r2SCAN run on orthorhombic SrPtGa (Pnma, no. 62) finished: Sr 4d partial density of states at the Fermi level per eV per Sr atom = 0.59, Pt 5d partial density of states at the Fermi level per eV per Pt atom = 0.36, Ga 4s partial density of states at the Fermi level per eV per Ga atom = 0.050, Ga 4p partial density of states at the Fermi level per eV per Ga atom = 1.10
r2SCAN run on monoclinic Rb2IrCl2F4 (C2/m, no. 12) finished: average Bader volume per Rb atom = 26.3 Å^3, average Bader volume per Ir atom = 12.8 Å^3, average Bader volume per Cl atom = 29.6 Å^3, average Bader volume per F atom = 16.0 Å^3
r2SCAN run on tetragonal TlBi2O4Br (P4/mmm, no. 123) finished: band gap pressure coefficient = -36.1 meV/GPa, calculated dE_g/d ln V = 2.35 eV, calculated derivative of the smallest direct gap with respect to ln V = 1.47 eV, modulus of hydrostatic compression = 65.1 GPa
r2SCAN run on YCo4Sn2Ge4 (I-42m) finished: ε2 at 3 eV excluding the intraband (Drude) term = 17, ε2 at 5 eV excluding the intraband (Drude) term = 13
r2SCAN run on cubic indium digermanate finished: ⟨q_Bader⟩(In) = 2.02 e, ⟨q_Bader⟩(Ge) = 2.57 e, ⟨q_Bader⟩(O) = -1.31 e
r2SCAN+rVV10 shifted to the HSE06 gap run on Cs2AgICl6 (I4/mmm) finished: n(0) = 3.97, optical permittivity ε_opt = 15.8, Δn(λ → ∞) = 2.391, 589 nm birefringence = 2.412, photon energy at which the direct absorption coefficient reaches 1 μm⁻¹ = 0.60 eV, calculated absorption onset energy minus bandgap = 0.10 eV
r2SCAN+rVV10 run on Cu2Br3F (C2/m) finished: nearest-neighbour bond length d(Cu–F) = 2.04 angstrom, nearest-neighbour bond length d(Cu–Br) = 2.38 angstrom
r2SCAN+rVV10 run on rhombohedral BiIn4SnS8 (R3m, no. 160) finished: heat of formation = -0.57 eV atom⁻¹